We ran linear response in PBEsol on ScMg₂Zr₂ (I4/mmm) and found that its dimensionless e-ph coupling constant is 0.48. We ran linear response in PBEsol on YScB4 (Pmmm) and found that its dimensionless e-ph coupling constant is 0.35. We ran linear response in PBEsol on La5AcIn2 (I4/mmm) and found that its dimensionless e-ph coupling constant is 1.57. When Zr₄CuP (P4/mcc) is calculated with linear response in PBEsol, the dimensionless e-ph coupling constant is 0.54. We ran linear response in r2SCAN on δ′-LiAl3 (Pm-3m) and found that its dimensionless e-ph coupling constant is 0.37. When RaSr₄ (I4/m) is calculated with linear response in PBEsol, the dimensionless e-ph coupling constant is 0.14. We ran linear response in PBEsol on RuSn₂ (I4/mcm) and found that its dimensionless e-ph coupling constant is 0.60. We ran linear response in PBEsol on Ti₂NbIn (Fm3̄m) and found that its dimensionless e-ph coupling constant is 0.40. When NaSrPt₂H₆ (P4/mmm) is calculated with linear response in r2SCAN, the dimensionless e-ph coupling constant is 0.66. When TbSc₄S₅ (I4/m) is calculated with linear response in r2SCAN, the dimensionless e-ph coupling constant is 1.00. When dihafnium sulfide (Hf₂S) (P6₃/mmc) is calculated with linear response in PBEsol, the dimensionless e-ph coupling constant is 0.31. We ran linear response in PBEsol on Ca₃Ni₄In₄ (I4̄3m) and found that its dimensionless e-ph coupling constant is 0.24. When BaZn (Pm-3m) is calculated with linear response in PBEsol, the dimensionless e-ph coupling constant is 0.54. When Li2IrGe (F-43m) is calculated with linear response in PBEsol, the dimensionless e-ph coupling constant is 0.43. We ran linear response in PBEsol on La₃Sc (Pm3̄m) and found that its dimensionless e-ph coupling constant is 0.98. We ran linear response in PBEsol on Nb₃ReRu₂ (P3̄m1) and found that its dimensionless e-ph coupling constant is 3.17.